First-principles data

r2SCAN+rVV10 run on monolayer GaSe-type AlS on a polar monolayer of α-In2Se3, 2×2 on √3×√3 cells, rotated by 30°, the polar layer strained to fit (remark: not checked against measurements) finished: biaxial strain of the α-In2Se3 layer = 1.98 %, magnitude of the electrostatic potential step across a lone α-In2Se3 layer on this lattice = 1.325 V, biaxial strain of the GaSe-type AlS layer = 0.00 %